Calculated properties

Compound & Space group & Case & Functional & Remark & Result & lab value \\
\hline
hexagonal GeO2(0001) & - & 7.7 Å film & HSEsol & - & calculated Eg 4.19 eV & bulk GeO2 (hexagonal, quartz type, P3121): band gap 6.6 eV \\
Ga4TeSeS2 & No. 156 & neutral missing sulfur atom (site 1 of 2), 32-atom cell, from the pure elements & LDA & doubtful: it includes the strain energy of another functional's geometry & ΔEf 3.54 eV & - \\
marcasite FeTe2(010) & - & 9.4 Å film & MACE-MPA-0 (machine-learned potential) & - & surface energy 0.54 J/m^2 & - \\
3R-MoS2 & - & 2D sheet, 4 layers & HSE06@PBE & doubtful & E_vac − E_CBM 4.08 eV & MoS2 (P63/mmc): electron affinity 4 eV \\